First-principles data

crystal  space group  system  functional  remark  result
HfPdIn  P-62m  (10-10) surface, 19.7 Å film  LDA  -  workfunction 4.15 eV
(010) Pd$_2$In surface  #62  8.4 Å slab  MS-B86bl  doubtful: it includes the strain energy of another functional's geometry  surface energy 1.28 J/m2
SrCrMn2F8  Cmmm  (010) surface, 11.1 Å film  SevenNet-l3i5 (machine-learned potential)  not the ground state  surface energy 0.35 J/m2
(11-20) Al$_2$BPAs$_2$ surface  #156  9.4 Å slab  PBEsol  -  E$_{vac}$ − E$_{CBM}$ 4.45 eV
Ta5Mo4Pt  P4/mmm  (110) surface, 6.8 Å film  r2SCAN  -  surface energy 2.77 J/m2
(11-20) Hf$_2$ZrC$_2$N surface  #164  4.9 Å slab  PBEsol  -  workfunction 3.50 eV
Cr$_2$B  #140  -  PBEsol+DMFT  -  maximum long-time d-shell magnetic moment in the paramagnetic phase 0.239 μB; largest unscreened (instantaneous) d-shell local moment 1.935 μB
Cu$_3$AsS$_4$  #121  Ga$_\text{Cu}$ (site 1 of 2), substituted fraction x = 1/12  r2SCAN  -  unit cell dimension a 5.318 Å; lattice constant c 10.54 Å; average distance from the dopant site to its 4 nearest neighbors 2.277 Å; relative change in mean atomic volume 2.836 %
C3N2H4I  C2/m  -  HSEsol  -  calculated minimum direct energy gap 3.843 eV
(100) Ba$_2$CoB$_2$O$_6$ surface  #12  12.5 Å slab  MACE-MPA-0 (machine-learned potential)  not the ground state  surface energy 0.66 J/m2
(11-20) PbSnPo$_2$ surface  #166  9.2 Å slab  HSE06  -  ionization potential (IP) 4.63 eV
Ba$_4$Sn$_3$GeO$_{12}$  #1  -  SevenNet-0+D3(BJ) (machine-learned potential)  doubtful: the cell and its end members may not have kept one structure  excess enthalpy over a mechanical mixture of P212121 BaGeO$_3$ and P212121 BaSnO$_3$ 13.10 meV per atom
(110) FeCo$_4$ surface  #87  13.2 Å slab  r2SCAN  -  net magnetic moment μ 2.10 μ_B/atom
MgSc$_3$In$_2$  -  (10-10) surface slab, approx. thickness: 9 Å, orientation: {211} (parent cubic basis), substitution: Pb for outermost In  PBEsol  -  mean NN distance 2.980 Å; thickness d from the bottommost to the topmost atom 7.152 Å; first-neighbor distance from a substitutional site to the film's host atoms 2.931 Å
(110) Fr$_2$Se surface  #225  8.9 Å slab  PBEsol  -  ionization potential (IP) 3.12 eV
Ru6IrAg  P4/mmm  neutral Ir vacancy, 32-atom cell, from the pure elements  HSE06  doubtful: it includes the strain energy of another functional's geometry  formation energy 4.46 eV
Ta$_3$TiPt$_2$Al$_6$  #156  -  PBEsol+DMFT  -  maximum long-time d-shell magnetic moment in the paramagnetic phase 0.188 μB; largest unscreened (instantaneous) d-shell local moment 1.630 μB; effective mass enhancement 1.053
La$_2$Zn$_3$Al$_6$  #157  Hf$_\text{La}$, substituted fraction x = 1/6  PBEsol  -  substitution energy 1.81 eV
MgZnS2  P-4m2  neutral Zn vacancy, under +1.5% of biaxial strain in the (001) plane, 32-atom cell  PBEsol  -  avg. 1NN radial relaxation around the defect (+ outward, − inward) 0.056 Å; largest host-atom relaxation distance 0.103 Å
Mg$_2$YSnN  #123  neutral V$_\text{Sn}$, 30-atom supercell, referenced to the pure elements  r2SCAN+D3(BJ)+SOC  doubtful: it includes the strain energy of another functional's geometry  formation energy 3.61 eV
Rh$_2$Pd$_3$  -  (0001) surface slab, approx. thickness: 11 Å, orientation: {111} (parent cubic basis), substitution: Co for outermost Rh  MS1  doubtful: the cell isn't fully relaxed  net magnetic moment μ 1.02 μ_B/atom
(001) TbZn$_3$ surface  #62  4.9 Å slab  EV93  -  average DOS within approximately ±0.2 eV of the Fermi level 1.523 states/eV per atom; spin polarization near the Fermi level -41.20 %; largest local spin magnetic moment μ$_{spin}$ 5.636 μB
Li2CrF6  P42/mnm  neutral Cr vacancy, 36-atom cell  PBEsol  doubtful: the cell, or its vacuum, may be too small for this result  avg. 1NN radial relaxation around the defect (+ outward, − inward) 0.359 Å
(110) RhBi$_4$ surface  #125  6.6 Å slab  r2SCAN  -  mean NN distance 2.745 Å; film thickness t from the outermost nuclear positions 5.616 Å; shortest interatomic distance d$_{min}$ 2.738 Å
HfZr$_2$N$_3$  #11  -  rMS-RPBEl  -  mean atomic volume 11.9 Å³ per atom
Nb$_6$WC$_2$N$_5$  #1  neutral N$_\text{C}$ (next to 6 Nb), 28-atom supercell, referenced to the pure elements  PET-MAD-S 1.6 (machine-learned potential)  -  formation energy -1.62 eV
TiAl2  P63/mmc  (10-10) surface, 8.8 Å film  HSE06  -  average DOS within approximately ±0.2 eV of the Fermi level 0.386 states/eV per atom
Hf$_2$S$_3$Se  #6  isolated sheet, 2 monolayers  LDA  -  E$_{vac}$ − E$_{CBM}$ 5.41 eV
(10-10) V$_5$Cr surface  #194  8.5 Å slab  HSE06  -  calculated band gap E$_g$ 0.00 eV
(11-20) ZnReF$_6$ surface  #148  10.3 Å slab  HISS  doubtful: it includes the strain energy of another functional's geometry  surface energy 0.75 J/m2
Ge$_4$Si  #12  -  GFN1-xTB (tight binding)  -  mean atomic volume 23.8 Å³ per atom
TaW$_2$Sn  #40  -  r2SCAN  -  mean atomic volume 17.2 Å³ per atom